Computed values

AM05 gives Mg at the Ni position (MgNi) in Ni2In3 in No. 164 (1 out of 12) a density of states within about 0.4 eV of the Fermi level of 0.333 states/eV per atom.

MS-PBEl predicts that Ta9VMo6 in No. 8 (large pair separation) has a density of states within about 0.4 eV of the Fermi level of 0.907 states/eV per atom.

hybrid DFT (HSE06) predicts that Cl at the C position (ClC) (site 4 of 4) in Ta2TiC3 in No. 164 (1 out of 24) has a density of states within about 0.4 eV of the Fermi level of 0.190 states/eV per atom.

DFT-PBEsol predicts that As at the N position (AsN) in La6Sn2NO in No. 225 (1 out of 4) has a density of states within about 0.4 eV of the Fermi level of 0.792 states/eV per atom.

DFT (r2SCAN) predicts that MgHf12Al3 in No. 123 has a density of states within about 0.4 eV of the Fermi level of 0.773 states/eV per atom.

r2SCAN+rVV10 predicts that ZrCoGe in No. 62 has a density of states within about 0.4 eV of the Fermi level of 0.665 states/eV per atom.

r2SCAN+D3(BJ) predicts that a neutral Se-site vacancy (VSe) (site 1 of 3) in Pt3TeS2Se3 in No. 156 (36 atoms per supercell) has a density of states within about 0.4 eV of the Fermi level of 0.241 states/eV per atom.

DFT (r2SCAN) gives Hf4Ni2AsP in No. 2 a density of states within about 0.4 eV of the Fermi level of 0.577 states/eV per atom and an energy of mixing from Hf2NiP and Hf2NiAs in the P21/m structure of 3.133 meV/atom.

optB88-vdW gives CaLaPd2As2 in No. 164 a density of states within about 0.4 eV of the Fermi level of 0.360 states/eV per atom.

AM05 predicts that Ni substituting for Pt (site 4 of 7) in Pt7Cu5 in P4mm (7.14% Ni) has a density of states within about 0.4 eV of the Fermi level of 1.036 states/eV per atom, a spin polarisation near the Fermi level of -5.33 %, a net spin moment of the cell of 1.028 μB and a largest spin moment on one atom of 0.495 μB.

optB88-vdW gives a neutral Ga-on-Ti antisite (site 1 of 2) in Ti6GaSi in P-6m2 (24-atom cell) a density of states within about 0.4 eV of the Fermi level of 1.028 states/eV per atom.

HISS predicts that a neutral Pt-site vacancy (VPt) in Pt6ZnSb in No. 225 (32 atoms per supercell) has a density of states within about 0.4 eV of the Fermi level of 0.376 states/eV per atom.

DFT (LDA) gives Ag at the Mn position (AgMn) in MnCo2Sn in No. 225 (dopant: Ag, 25%) a density of states within about 0.4 eV of the Fermi level of 0.765 states/eV per atom, a spin polarisation near the Fermi level of 4.60 %, a net spin moment of the cell of 15.29 μB and a largest spin moment on one atom of 2.981 μB.

DFT-PBEsol predicts that VTaO4 in No. 119 has a density of states within about 0.4 eV of the Fermi level of 0.486 states/eV per atom, a spin polarisation near the Fermi level of 91.12 % and a largest spin moment on one atom of 1.546 μB.

DFT-PBEsol gives Ag at the Ni position (AgNi) in D019 Ni3In (dopant: Ag, 16.7%) (remark: doubtful) a density of states within about 0.4 eV of the Fermi level of 1.021 states/eV per atom and a net spin moment of the cell of 0.000 μB.

HISS gives Zr3InB in No. 221 a density of states within about 0.4 eV of the Fermi level of 0.399 states/eV per atom, a shear modulus (Hill average) of 98.69 GPa, a Young's modulus (Hill average) of 235.8 GPa, an elastic constant C11 of 296.1 GPa, an elastic constant C12 of 44.87 GPa and an elastic constant C44 of 83.93 GPa.

SOGGA predicts that a neutral Al antisite on the Ni site (AlNi) (site 1 of 2) in Ni2AgCuAl6 in No. 156 (40 atoms per supercell) has a density of states within about 0.4 eV of the Fermi level of 0.250 states/eV per atom.

HISS predicts that In at the Al position (InAl) in Ta5AlSi2 in No. 69 (1 out of 4) has a density of states within about 0.4 eV of the Fermi level of 0.194 states/eV per atom.

DFT (r2SCAN) predicts that S substituting for Se (next to 4 Cu) in Cu4TeSe5 in Pmmn (1 in 20) has a density of states within about 0.4 eV of the Fermi level of 0.575 states/eV per atom.

DFT (r2SCAN) gives TaNb3Ni4 in No. 107 a density of states within about 0.4 eV of the Fermi level of 0.616 states/eV per atom, a shear modulus (Hill average) of 71.88 GPa, a Young's modulus (Hill average) of 193.6 GPa, an energy of mixing from TaNi and NbNi in the P4/nmm structure of 0.450 meV/atom, a Poisson's ratio (Hill average) of 0.347 and a longitudinal speed of sound in a polycrystal of 5.523 km/s.

DFT (r2SCAN) gives a neutral B interstitial (B_{i}) in Ta4Nb2C3 in No. 156 (36 atoms per supercell) a density of states within about 0.4 eV of the Fermi level of 0.290 states/eV per atom.

DFT (r2SCAN) predicts that BaPtGaSn2 in No. 107 has a density of states within about 0.4 eV of the Fermi level of 0.356 states/eV per atom.

r2SCAN+rVV10 gives LaNi6Si4 in No. 187 a density of states within about 0.4 eV of the Fermi level of 0.544 states/eV per atom.

DFT-PBEsol gives La at the Eu position (LaEu) (site 3 of 3) in monoclinic dieuropium trioxide (1 out of 12) a density of states within about 0.4 eV of the Fermi level of 1.849 states/eV per atom, a spin polarisation near the Fermi level of 100 %, a net spin moment of the cell of 66 μB and a largest spin moment on one atom of 6.092 μB.